Within r2SCAN+rVV10, C4H17N8O4PS2 [P-1, triclinic] is found to have a P-site Vzz of 0.54 ×10²¹ V/m² and an EFG asymmetry parameter η at the P site of 0.80. Cs2NdTbTe4 [P-3m1, trigonal] was studied in r2SCAN+rVV10, where its m* of holes parallel to the (001) plane equals 0.46 m0.